Formula & Symmetry & System & Theory & Result \\
\hline
Li6UHf2N6 & P-31m & - & DFT-r2SCAN & enthalpy of formation -1.2 eV atom⁻¹ \\
K3LiSi4 & P213 & - & r²SCAN+rVV10 & atomic volume 29 Å³ per atom \\
HfMgAg$_2$O$_4$(22$\bar{1}$) surface & C2/c, monoclinic & - & DFT-r2SCAN & surface energy σ 1.0 J/m2 \\
TlCu6Pd25S14 & Cm & (001) surface & DFT-r2SCAN & r2SCAN energy change on adsorption of H$_2$ without dissociation -0.58 eV \\